With r2SCAN with HSE06's shift, we obtain for non-crystalline AsSbS (atomic ratio As:Sb:S = 39:30:31) (remark: a learned potential made the glass; this method failed a lab check: Tauc gap, between like materials) a calculated Tauc gap of 0.845 eV.